First-principles data

PET-MAD-S 1.6 (machine-learned potential) predicts that In₄N₃P (space group Cm) (+2.4% biaxial strain in the (001) plane) has an energy difference ΔE with respect to the unstrained lattice of 11.21 meV atom⁻¹ and a ⟨σ∥⟩ (tension positive) of 4.150 GPa.